DFT results

Q: What does DFT (r2SCAN) give for orthorhombic CrNdS3 [Pnma]?
A: The chromium electric field gradient (V_zz) is -2.33 ×10²¹ V/m², the quadrupole asymmetry parameter for chromium is 0.62, the magnitude of the Cr quadrupole coupling constant is 8.44 MHz and the highest Cr NQR frequency is 4.48 MHz.

Task: estimate the DFT (r2SCAN) result for YScW2N6 [C2/c].
Answer: electron occupation of the 2p subshell per nitrogen atom 4.1 and DOS-weighted average of E − E_VBM over occupied N 2p states -2.44 eV